Simulation summary

Crystal; Case; Functional; Remark; in-plane surface stress τ in the direction of the 5.21 Å cell vector (positive in tension) [N/m]; Diagonal component of the surface stress tensor perpendicular to the 5.21 Å lattice vector (tension taken as positive) [N/m]; Unsigned shear surface stress along the cell's 5.21 Å side [N/m]
a free-standing (100) film of 6 cation layers cut from monoclinic (P21/c) Hf0.5Zr0.5O2; Hf and Zr in alternate planes, with 1 × (3 O replaced by 2 N) on each face per 27 Å² cell; r²SCAN+rVV10; not checked against measurements; -3.32; -2.81; 0.00